* clean (0001) surface of ruthenium, reaction RuO4 → RuO4* (between the inhibitors) at a full inhibitor layer of 1-octanethiol (bound by OctSH → C8H17S* + ½ H2; 5.7 per nm²), lateral cell area: 1.57 nm²: optB88-vdW//r²SCAN+rVV10 (remark: not checked against measurements; the inhibitors move aside, over an unknown barrier; the top may be a constrained point on the way into the layer) transition-state energy (relative to the separated reactants) 0.13 eV
* amorphous HfO₂ film surface with an areal OH density of 6.7/nm², reaction O-H* + LaCp3 → O-La(C5H5)2* + CpH (LaCp3 = tris(cyclopentadienyl)lanthanum) at a full inhibitor layer of butanethiol (bound by BuSH + OH* → C4H9S* + H2O; 3.3 per nm²), lateral cell area: 1.19 nm²: rev-vdW-DF2//r²SCAN+rVV10 (remark: not checked against measurements; one patch of a glass that a learned potential made; the inhibitors move aside, over an unknown barrier) transition-state energy (relative to the separated reactants) 0.78 eV, activation barrier (from the adsorbed state) 1.73 eV, shift of the transition-state energy by the inhibitor (inhibited less uninhibited surface, each at its best site) 1.66 eV, reaction energy (from the separated reactants to the adsorbed products) 0.48 eV, reaction energy (from the separated reactants to the separated products) 0.47 eV